{"compound": "ordered Hf₀.₅Zr₀.₅Si", "space_group": "P4/mmm", "method": "LDA (VWN)", "theoretical band gap [eV]": 0.0}
{"compound": "La2Cu3Si", "space_group": "P63/mmc", "system": "neutral Cu vacancy, 36-atom cell", "method": "SOGGA", "electronic density of states near the Fermi level (within about 0.4 eV) [states/eV per atom]": 0.472}
{"compound": "(11-20) NaIBr₂ surface", "space_group": "P6₃/mmc", "system": "film 6.9 angstroms in thickness", "method": "r²SCAN+D3(BJ)", "surface formation energy [J/m^2]": 0.2}
{"compound": "manganese zirconium germanide Mn₂ZrGe₂", "space_group": "I4/mmm", "system": "(100) surface, film 5.6 angstroms in thickness", "method": "DFT-LDA", "spin polarization P close to the Fermi level [%]": -8.01, "max. atomic spin moment m_s [μB]": 3.979}
{"compound": "Sr2LaInTe4", "space_group": "P2/m", "system": "neutral In vacancy, 32-atom cell, from the pure elements", "method": "r2SCAN meta-GGA", "ΔE_f [eV]": 0.5}
{"compound": "YRh₂Sn intermetallic", "space_group": "I4/mmm", "system": "(100) surface, film 6.7 angstroms in thickness", "method": "HSE06 hybrid DFT", "remark": "doubtful", "electronic density of states near the Fermi level (within about 0.2 eV) [states/eV per atom]": 0.528}
{"compound": "Sn3GeO8", "space_group": "Immm", "system": "(001) surface, 10.0 Å film", "method": "r2SCAN meta-GGA", "CBM depth below vacuum [eV]": 6.1}
{"compound": "hexagonal perovskite BaNiO₃", "system": "W(Ni), sublattice concentration 1/6", "method": "DFT (PBEsol)", "substitution energy E_sub [eV]": -4.7}